DFT-HSE06 predicts that BaB2F8 (space group P-3m1) (on the lattice of SrB2F8) has a calculated direct band gap of 10.60 eV. Measurements on ZnSnSb2 (I-42d) find a band gap of 0.4 eV (chalcopyrite, 298 K). HISS predicts that chalcopyrite-type ZnSnSb2 has a calculated direct band gap of 0.905 eV.